crystal, space group, system, functional, remark, result, measured
monoclinic ordered TlGeBr1.5I1.5, No. 8, -, PBEsol, -, density 5.235 g/cm³; mean distance to the nearest neighbour 2.778 Å; lattice constant a 8.173 Å; lattice constant b 7.985 Å; lattice constant c 11.46 Å; β of the conventional cell 95.25 °, -
rhombohedral lead metaantimonate (PbSb2O6), No. 146, -, PBE, -, hole mass (harmonic mean over directions) 2.941 m_e; shear modulus (Hill average) 20.57 GPa; Young's modulus (Hill average) 53.15 GPa; elastic constant C11 65.01 GPa; elastic constant C12 39.38 GPa, -
tetragonal rutile vanadium(IV) oxide, -, -, PBEsol, -, lattice constant a 4.554 Å; lattice constant c 2.816 Å; density 4.717 g/cm³; mean distance to the nearest neighbour 1.913 Å; shortest distance from O to its first shell of neighbours 1.913 Å; longest distance from O to its first shell of neighbours 1.925 Å, "a = 4.556, c = 2.86 Å (cell with a = b), density 4.65 g/cm³ (tetragonal, theoretical density)"
orthorhombic N4 Ta3 W1, No. 44, +1% (010) biaxial strain, SevenNet-l3i5 (machine-learned potential), -, "energy relative to the unstrained cell 4.714 meV/atom; mean in-plane stress, positive in tension 6.929 GPa", -
cubic C4 Hf1 Sn3, No. 215, -, PBE, -, volume 16.4 Å³/atom, -
orthorhombic Cd3 Pb1 S4, No. 65, -, PBEsol, -, formation energy -0.52 eV/atom, -
rhombohedral dibismuth tritelluride (Bi2Te3), No. 166, -, HSE06, -, calculated smallest direct gap 0.552 eV, smallest direct gap 0.18 eV
trigonal ordered W0.5Mo0.5S0.5Se1.5, No. 156, -, PBE+D3(BJ), -, volume 19.1 Å³/atom, -
monoclinic Ge1 N4 Si2, No. 9, +1% (001) biaxial strain, PBEsol, -, longest distance from Ge to its first shell of neighbours 1.867 Å; strain normal to the (001) plane -0.626 %, -
tetragonal YOCl, P4/nmm, +1.12% shear strain between [001] and [100], HSE06, -, calculated band gap 6.53 eV, -
tetragonal Mo1 O1 S1, No. 129, -, PBEsol+U, doubtful: it relaxed to a cell whose proportions differ from the given one's by over 8%, volume 14.2 Å³/atom, -
monoclinic Co2 Fe5 Ni3, No. 10, -, PBEsol, -, formation energy 0.00 eV/atom, -
rhombohedral Ag1 Au1 In1 Pd1, No. 166, -, PBE, -, formation energy -0.22 eV/atom, -
W5Mo2C7, Cm, -, r2SCAN, -, shortest distance from C to its first shell of neighbours 2.188 Å; longest distance from C to its first shell of neighbours 2.204 Å, -
trigonal ordered HfS1.5Se0.5, No. 156, -, rVV10, -, calculated smallest direct gap 1.415 eV, -
tetragonal O6 Pb2 Ti1 V1, No. 123, -, TPSS, -, density of states within about 0.2 eV of the Fermi level 0.205 states/eV per atom; spin polarisation near the Fermi level 96.13 %; largest spin moment on one atom 0.969 μB, -
MnZn3, P4/mmm, "+1.6% biaxial strain in the (001) plane, other dimensions held", LDA, -, magnetic moment 0.00 μB/atom, -
monoclinic scandium orthoaluminate (ScAlO3), No. 8, uniaxial strain ε = -1.6% along [100], HSE06, -, calculated band gap 4.95 eV, -
orthorhombic ordered Hf0.5Zr0.5NbN2, No. 25, +1% (001) biaxial strain, r2SCAN, -, volume 11.4 Å³/atom, -
orthorhombic F7 K2 Mn1 Zn1, No. 74, -, r2SCAN, -, magnetic moment 0.36 μB/atom, -
TaNbVN3, P3m1, -1.5% uniaxial strain along [0001], PET-OMat-S (machine-learned potential), -, volume 10.2 Å³/atom, -
Mg4ZnCdO6, Pm, +0.5% biaxial strain in the (001) plane, PBEsol, -, electron effective mass 0.28 m_e, -
tetragonal ordered Sn0.5Ge0.5O2, No. 88, -, PBEsol, -, electron effective mass 0.16 m_e, -
trigonal Ga2 In1 P3, No. 156, -0.75% (0001) biaxial strain, r2SCAN, -, volume 21.8 Å³/atom, -